Within BLYP, a neutral Pb vacancy in CsPb2F5 (space group I4/mmm) (32-atom cell, from the pure elements) (remark: doubtful: it includes the strain energy of another functional's geometry) is found to have an energy of formation of 5.27 eV.

Gallium-site mercury (site 2 of 3) in trigonal ordered In₀.₆₂₅Ga₀.₃₇₅Se₀.₆₂₅S₀.₃₇₅ (space group No. 156) (dopant: Hg, 11.1%) was studied in BEEF-vdW, where its computed energy gap between occupied and unoccupied states equals 0.000 eV.

tetragonal ordered Cs₀.₂₅K₀.₂₅Na₀.₅MgBi (space group No. 107) was studied in LDA, where its volume per atom equals 31.8 Å³/atom.

Within PET-OMat-S (machine-learned potential), triclinic CsVS₃ (100) (space group No. 2) (10.3 Å thick layer) is found to have a surface energy of 0.12 J/m^2.